{"compound": "Si–O bond-breaking reaction of HF with the aluminum silicate cluster Si(OH)3-OAl(OH)2(H2O) in water", "system": "3 extra explicit H2O, [etchant] = 1 M, associative pathway", "method": "r²SCAN-D4/SMD//B3LYP-D4", "remark": "this method missed its lab check; includes the metal's uptake of water; the metal may hold too few waters; forms with a further bridge, which can be much lower, were left out", "Gibbs energy of the first transition state relative to the separated reactants (Si-F forms, 25 °C) [kJ/mol]": 15.2, "Gibbs energy of the first intermediate relative to the separated reactants (adduct, 25 °C) [kJ/mol]": 9.4}
{"compound": "α-quartz SiO2", "space_group": "P3221", "system": "Al on Si's site next to interstitial F, net spin 1 μB at charge -1 and 0 μB at charge -2", "method": "DFT-HSE06", "remark": "it has rearranged away from the named sites; the pair isn't bound at some charges; such energies were too low in their lab check", "vertical emission energy if radiative (electron capture at charge -1) [eV]": 2.18, "vertical photoionization energy (electron release from charge -2) [eV]": 5.84, "vertical emission energy if radiative (hole capture at charge -2) [eV]": 1.98, "vertical photoionization energy (hole release from charge -1) [eV]": 5.64}
{"compound": "amorphous Ga-Zn oxide (Ga:Zn = 5:1)", "system": "O atom (bonded to 3 Ga and 1 Zn; to 2 Ga and 1 Zn without the defect; 2.89 Å from the defect) at interstitial H (charge -1; as a hydroxyl; nearest metals Zn at 2.2 Å, Ga at 2.6 Å, Ga at 2.7 Å, Ga at 2.8 Å and Ga at 2.9 Å)", "method": "DFT-r2SCAN", "remark": "such values missed their lab check; a learned potential made the glass; metals trap two of the electrons; includes a lasting rearrangement of the glass", "quadrupole coupling C_Q of ¹⁷O [MHz]": -2.88, "field-gradient asymmetry η": 0.84}
{"compound": "amorphous phase of Zn2SiO4", "system": "reaction Zn-O + H2 → Zn-H + H-O of one molecule with one Zn-O bond, at one 3.36 Å bond picked for a low transition state, with the attacked Zn bonded to 3 O, and the leaving O to 1 Si and 2 Zn at angles of 65°, 113° and 139° to the bond, before the molecule comes", "method": "r²SCAN+rVV10", "remark": "a learned potential made the glass", "Bader charge of the attacked Zn [e]": 1.32, "Bader charge of the leaving O [e]": -1.47}
{"compound": "reaction MoF* → Mo* + F* on Si-terminated Mo3Si(110) precovered with 5.9 F per nm²", "system": "supercell area of 1.35 nm²", "method": "rev-vdW-DF2", "remark": "the barrier may be too high, as the path starts above the reactants' lowest state; the layer rearranges into a higher form than its reference, and a lower one may exist", "Mo-F distance in the transition state (breaking bond) [Å]": 3.52, "magnitude of the transition state's imaginary frequency (rigid slab) [cm-1]": 49, "net Bader charge on the adsorbate in the transition state [e]": -0.66, "zero-point correction to the forward barrier [eV]": 0.00}
{"compound": "amorphous In-Ga-Zn oxide (In:Ga:Zn = 4:1:1)", "system": "O atom (bonded to 1 In, 2 Ga and 1 Zn; 3.91 Å from the defect) at an O vacancy with one H 3.2 Å away (charge -1; as H on metal; the missing O was bonded to 2 In, 1 Ga and 1 Zn; the metals nearest to the vacant site are Ga at 1.5 Å, In at 1.9 Å, In at 2.1 Å, Ga at 3.7 Å and In at 3.8 Å)", "method": "LAK on r²SCAN geometries", "remark": "such values missed their lab check; a learned potential made the glass; it may ionize in a larger cell; metals trap two of the electrons, and in HSE06 such forms are almost never as stable as charge +1; includes a lasting rearrangement of the glass", "quadrupole coupling C_Q of ¹⁷O [MHz]": 2.40}
{"compound": "non-crystalline In-Ga oxide of metal composition In:Ga = 3:1", "system": "O atom (bonded to 2 In and 2 Ga; 2.99 Å from the defect) at an O vacancy holding two H (charge 0; as two H on metals; the missing O was bonded to 2 In and 2 Ga; nearest metals Ga at 1.8 Å, In at 2.3 Å, Ga at 2.5 Å, In at 2.6 Å and Ga at 3.5 Å)", "method": "DFT-r2SCAN", "remark": "not checked against measurements; a learned potential made the glass; with the core hole its sign may differ", "initial-state O 1s binding-energy shift (relative to its element's mean in the defect-free film) [eV]": 0.27, "initial-state O 1s binding-energy shift (relative to the same atom without the defect) [eV]": 0.02}
{"compound": "m-zirconium(IV) oxide", "system": "Sr_Zr, charge -1, spin 1/2, about C1 symmetry, nucleus: Zr with 7 O at 2.03 to 2.44 Å, 2.04 Å from the atom with the most spin", "method": "DD-PBE0 on HSE06 geometries", "remark": "this charge is never the stable one", "quadrupole coupling eQVzz/h of ⁹¹Zr [MHz]": 28.7, "net spin on the atom (in its Voronoi cell) [electrons]": -0.017}
{"compound": "all-amorphous HfO2-on-In3GaZn2O8 stack", "system": "O atom (bonded to 2 Al at 1.78 to 1.82 Å and 1 Zn at 1.88 Å; bonded to the added Al; 1.2 Å into the amorphous HfO2 from the interface) at an O vacancy with 2 Al in place of 2 Hf beside it (charge 0; 1.1 Å into the amorphous HfO2 from the interface) in a stack", "method": "PBEsol ΔSCF on HSE06 geometries", "remark": "atoms' shifts narrowly missed their lab check; one small model of the interface; includes a wider rearrangement of the stack; atoms move off their sites", "core-level O 1s binding-energy shift (relative to the mean line inside the amorphous HfO2 without the defect) [eV]": -0.07, "initial-state part of the O 1s shift (relative to the mean line inside the amorphous HfO2 without the defect) [eV]": -0.55, "final-state (screening) part of the O 1s shift (relative to the mean line inside the amorphous HfO2 without the defect) [eV]": 0.48}
{"compound": "CH3NH2 on η2-CuAl(001) with mixed Al/Cu termination (cell axes ordered b < c < a)", "method": "RPBE//rev-vdW-DF2", "remark": "the same calculation in rev-vdW-DF2 missed its lab check", "adsorption energy (negative if bound) [eV]": -0.79, "formation energy (against CH4(g), NH3(g) and H2(g)) [eV]": 0.37}
{"compound": "monolayer of NbOI2-structured NbOFCl with its F above and its Cl below", "system": "in a form with the cell's two metals shifted opposite ways, on the polar form's lattice", "method": "DFT-r2SCAN", "remark": "not checked against measurements", "energy relative to the polar form [meV per 8-atom cell]": 0.92}
{"compound": "6-cation-layer unsupported (101) slab of anatase TiO2 (space group I41/amd)", "system": "2×1 cell, bare, doped with 1 N for O and 1 F for O per 39 Å² cell, dopants in the outermost cation layer", "method": "r²SCAN+rVV10", "remark": "not checked against measurements; the k-mesh can miss a band edge", "ionisation energy (face near the dopants) [eV]": 7.37, "ionisation energy (far face) [eV]": 7.46, "electron affinity (face near the dopants) [eV]": 5.00, "electron affinity (far face) [eV]": 5.08, "calculated band gap (counting any surface states) [eV]": 2.37}
{"compound": "pre-reaction complex of the gas-phase protolysis MoBr4 + (CH3)3CNH2 → Mo((CH3)3CNH)Br3 + HBr", "system": "2S+1 = 3", "method": "ωB97M-V//ωB97X-D3(BJ)", "remark": "not checked against measurements", "enthalpy at 298 K relative to the separated reactants [kJ/mol]": -102.6}
{"compound": "amorphous multicomponent oxide with In, Ga and Zn cations in a mole ratio of 1:4:1", "system": "O atom (bonded to 3 Ga; 1.92 Å from the defect) at an O vacancy holding two H (charge +2; as one H on metal and a hydroxyl; the missing O was bonded to 1 In, 1 Ga and 1 Zn; nearest metals Ga at 2.0 Å, In at 2.2 Å, Zn at 2.2 Å, Ga at 3.2 Å and Ga at 3.8 Å)", "method": "HSE06 on r²SCAN geometries", "remark": "such values missed their lab check; a learned potential made the glass", "quadrupole coupling C_Q of ¹⁷O [MHz]": 3.47}
{"compound": "pristine Cu2O(111)", "system": "C atom (bonded to 3 H and C; one of 2 alike) of intact adsorbed Ru(EtCp)2, surface coverage 0.81 nm⁻²", "method": "PBEsol ΔSCF on r²SCAN+rVV10 geometries", "remark": "its lab check passed, but had no case like this; another termination may be more stable; the surface is metastable, as it has a lower form", "core-level C 1s binding energy (from the vacuum level of the adsorbate-free surface, calibrated to one measured line) [eV]": 289.88}
{"compound": "InF3(01-12)", "system": "ligand transfer F* + SiBr4 → Br* + SiFBr3, which hands Br to a top In atom (originally bonded to 6 F), 1.17 nm² cell", "method": "RPBE//r²SCAN+rVV10", "remark": "r2SCAN+rVV10 missed its lab check on barriers", "activation barrier (from the adsorbed state) [eV]": 0.58, "transition-state energy (relative to the separated reactants) [eV]": 0.94, "reverse barrier (from the adsorbed products) [eV]": 1.16}
{"compound": "amorphous SiBCN with 8% H and one added Ge atom", "system": "charge state q = +4, lowest-energy site per supercell, averaged over supercells", "method": "DFT-r2SCAN", "remark": "this method missed its lab check; the glass is a bond-switching model; the guest binds to a flaw of the glass in some cells; charge or spin leaves the guest in some cells", "distance from Ge to its nearest atom [Å]": 1.87}
{"compound": "single W adatom on Mo(110) with 0.25 ML Mg substituted into the top layer", "method": "r²SCAN+rVV10", "remark": "this method missed its lab check on metal adatoms; the added element's arrangement is assumed", "adsorption energy from the free atom (negative if bound) [eV]": -6.651}
{"compound": "ordered Ga0.75Al0.25P", "space_group": "P-43m", "system": "Zr_Ga, alloy with an ordered atomic arrangement", "method": "r²SCAN with HSE06 band edges", "remark": "such peaks were too low in GaN; this method missed its lab check on levels", "emission peak if radiative (hole capture at charge 0) [eV]": 1.32}
{"compound": "elementary step N2H4* ⟶ NH2NH* + H* on a Ru(10-15) surface precovered with 2,3-dimethylbutadiene at 1.2 nm⁻²", "system": "1.69 nm² cell, dmbd: 2,3-dimethylbutadiene", "method": "harmonic transition-state theory on rev-vdW-DF2", "remark": "this method missed its lab check on clean surfaces' barriers", "log10 of the forward rate constant in s⁻¹ (200 °C)": 8.7, "log10 of the forward rate constant in s⁻¹ (300 °C)": 9.5, "log10 of the forward rate constant in s⁻¹ (400 °C)": 10.1, "log10 of the backward rate constant in s⁻¹ (300 °C, per site at unit coverages)": 4.0}
{"compound": "clean p(2×2)-reconstructed Si(100) surface with asymmetric dimers", "system": "band of the umbrella of CH3 bonded to Si (3 modes per cell) at the reacting site after the step SiMe3(NMe2) → SiMe3* + NMe2*, 1.2 nm² surface cell", "method": "r²SCAN+rVV10", "remark": "not checked against measurements; the product may have lower forms", "infrared intensity (per cell, field normal to the surface) [km/mol]": 7.1}
{"compound": "fluorine interstitial (F_i) in amorphous InGaZnO4", "system": "site where it relaxes to a fluoride ion in the -1 charge state, d(F–Zn) = 1.98, 2.10, 2.28 Å, EF = EC, μ_F = ½E(F2)", "method": "HISS", "remark": "a learned potential made the glass; not checked against measurements; one site in one model", "formation energy (charge -1) [eV]": -4.29}
{"compound": "tetragonal (P42/nmc) ZrO2 with Nd on 6.25% of the cation sites and compensating vacancies on 1.56% of the O sites", "system": "clamped to the polar phase's (111) plane at -2% biaxial strain, in its own lowest orientation, one quasi-random Zr30Nd2O63 cell", "method": "HSE06 on r²SCAN+rVV10 geometries", "remark": "the same calculation in r2SCAN+rVV10 missed its lab check", "energy relative to the polar Pca21 film [meV per formula unit]": -8.9}
{"compound": "non-crystalline In-Zn oxide of metal composition In:Zn = 1:1", "system": "In atom (bonded to 5 O; to 6 O without the defect; 2.22 Å from the defect) at an O vacancy (charge +2; the missing O was bonded to 2 In and 2 Zn; nearest metals In at 2.1 Å, In at 2.2 Å, Zn at 2.4 Å, Zn at 2.7 Å and Zn at 3.3 Å)", "method": "LAK on r²SCAN geometries", "remark": "such values missed their lab check, which had only other elements; a learned potential made the glass", "quadrupole coupling C_Q of ¹¹⁵In [MHz]": 209}
{"compound": "Mg-Si co-doped wurtzite AlN with 16.7% Mg and 16.7% Si on the cation sites", "system": "(0001) film, εxx = εyy = +1%, single SQS cell (Al32Mg8Si8N48), lowest unconstrained switching pathway found, 48 f.u. switched", "method": "DFT-r2SCAN", "remark": "not checked against measurements", "switching barrier [meV per formula unit]": 86.4}
{"compound": "gaseous Sn(OH)(dmamp)", "system": "name: (1-dimethylamino-2-methyl-2-propoxo)(hydroxo)tin", "method": "G0W0@ωB97X-D3(BJ)//ωB97X-D3(BJ)", "binding energy of occupied level 1 (counted from the highest, with levels of like energy grouped) [eV]": 8.4}
{"compound": "SiHOCH(CH3)2 adsorbed on Si/Ti-terminated C54-TiSi2(131) (axes a < b < c)", "method": "optB88-vdW//rev-vdW-DF2", "remark": "the same calculation in rev-vdW-DF2 missed its lab check", "formation energy (against CH4(g), H2O(g), SiH4(g) and H2(g)) [eV]": -0.46}
{"compound": "reaction Cu(dmap)2* → Cu(CH3N(CH2)CH2CH(CH3)O)(dmap)* + H* on Al/Cu-terminated θ-CuAl2(101)", "system": "dmap: 1-dimethylamino-2-propoxide", "method": "RPBE//rev-vdW-DF2", "remark": "it probably has a faster way to split", "energy of the transition state relative to the gas-phase reactant [eV]": 0.08}
{"compound": "dissociation of adsorbed HCOO into adsorbed CO2 and H on Pt(111)", "method": "optB88-vdW//rev-vdW-DF2", "remark": "not checked against measurements", "reaction energy (each species adsorbed separately) [eV]": -0.33}
{"compound": "amorphous multicomponent oxide with In, Ga and Zn cations in a mole ratio of 2:1:3", "system": "O atom (bonded to 2 In and 2 Zn; 3.29 Å from the defect) at interstitial H (charge +1; as a hydroxyl; nearest metals Zn at 2.3 Å, Zn at 2.5 Å, Zn at 2.5 Å, Zn at 2.6 Å and Ga at 2.8 Å)", "method": "LAK on r²SCAN geometries", "remark": "such values missed their lab check; a learned potential made the glass", "quadrupole coupling C_Q of ¹⁷O [MHz]": -2.48}
{"compound": "HCl* + O* → OH* + Cl* on an Si/Ti-terminated Ti5Si3(0001) slab", "method": "rev-vdW-DF2", "remark": "not checked against measurements; the program warned about an electronic state; an adsorbed atom has sunk below the surface", "reaction energy (each species adsorbed separately) [eV]": -1.23}
{"compound": "hydroxylated m-HfO2(-111) with terminal and bridging OH coverages of 2.3 and 2.3 nm⁻²", "system": "surface Hf atom (bonded to 6 O, and to N of the adsorbate; 1.5 Å below the adsorbate-free surface's top heavy atom; one of 2 alike) beside intact adsorbed Al(NMe2)3, surface coverage 0.76 nm⁻²", "method": "HSE06 ΔSCF on r²SCAN+rVV10 geometries", "remark": "its lab check passed, but had no case like this; less sure, as electrons probably drifted into a level that the hole pulls down; less sure for a transition metal in a compound", "core-level Hf 4f7/2 binding-energy shift (relative to the substrate's own line) [eV]": 0.09}